* Pd₈AgBi₂ (Immm, #71): DFT (r2SCAN) ρλ figure of merit along the worst transport axis 18.2 ×10⁻¹⁶ Ω m²
* Tl3Cr2NpSe6 (C2/m): r²SCAN+rVV10 ρλ figure of merit along the worst transport axis 235 ×10⁻¹⁶ Ω m², spin polarization P of the electric current 100 %